orthorhombic Zr3Ga5 (Pmmm) by PBEsol → formation energy per atom -0.60 eV/atom
Ba2Ge (Fm-3m) by TASK → calculated band gap 0.66 eV
orthorhombic ordered BaSe0.25Te0.75 (Cmmm), (001) plane strained biaxially by -0.8% by PBEsol → E_strain 1.025 meV/atom, average of the two in-plane principal stresses (tension taken as positive) -0.518 GPa
CsRbBr2 (P4/mmm), on the lattice of CsRbCl2 by DD-r2SCANH → calculated minimum direct energy gap 7.513 eV
tetragonal CaZnIn (I4/mmm) by PET-OMat-S (machine-learned potential) → formation energy per atom -0.29 eV/atom
orthorhombic Mg2ZnSTe2 (Imm2) by PET-OMat-S (machine-learned potential) → volume 28.9 A^3/atom
monoclinic Ba4AgAu3Sb4 (C2) by r2SCAN → density of states within about 0.4 eV of the Fermi energy 0.175 states/eV per atom, ΔH_mix relative to BaAgSb (I41md) and BaAuSb (I41md) 1.343 meV/atom
beta-Ta2N by HSE06 → calculated band gap 0.00 eV [lab value: Ta2N (phase not stated): band gap = 0 eV (metallic, no gap)]
rhombohedral Ir4NiSi2 (R-3m), +4.5% biaxial (0001) strain at constant perpendicular cell length by PBEsol → density of states within about 0.2 eV of the Fermi energy 0.666 states/eV per atom, E_strain 97.14 meV/atom, average of the two in-plane principal stresses (tension taken as positive) 22.71 GPa
orthorhombic ordered Ga1.5Al0.5NAs (Pmm2) by HSE06 → density of states within about 0.2 eV of the Fermi energy 0.050 states/eV per atom
tetragonal ordered LiCl0.5I0.5 (I-42d), +3% biaxial (001) strain at constant perpendicular cell length by vdW-DF3-opt1 → calculated minimum direct energy gap 4.217 eV
Sb4Te4Se3S (P1) by PET-OMAD-S+D3(BJ) (machine-learned potential) → θD from the mean sound velocity 178.4 K